DFT results

free-standing Hf0.5Zr0.5O2 slab (parent phase: monoclinic P21/c, orientation: (-111), cation layers: 6), Hf and Zr in alternate planes, bare, doped with 2 Y for Hf and 1 O vacancy per 44 Å² cell, dopants in the outermost cation layer by r2SCAN on r2SCAN+rVV10 geometries (remark: not checked against measurements) => solution energy relative to bixbyite Y2O3 and monoclinic HfO2 -0.328 eV per Y, change in vacuum-level offset upon doping (face nearer the dopants minus far face) -1.11 eV
t-ZrO2 (101) slab in vacuum (P42/nmc, 6 cation layers), indexed on a 3.6 × 3.6 × 5.2 Å cell, 1×2 cell, bare, doped with 2 Y for Zr and 1 O vacancy per 91 Å² cell, dopants in the second cation layer by one-shot HSE06 on r2SCAN+rVV10 orbitals and geometries (remark: not checked against measurements) => solution energy relative to bixbyite Y2O3 and monoclinic ZrO2 -0.591 eV per Y
free-standing HfO2 slab (parent phase: monoclinic P21/c, orientation: (-111), cation layers: 6), bare, doped with 1 Y for Hf and 1 interstitial H per 44 Å² cell, dopants in the middle layers by LDA on r2SCAN+rVV10 geometries (remark: not checked against measurements) => solution energy (taking up bixbyite Y2O3 and H2O and giving off monoclinic HfO2) -0.157 eV per Y, absolute difference in vacuum-level step between the doped and undoped films 0.13 eV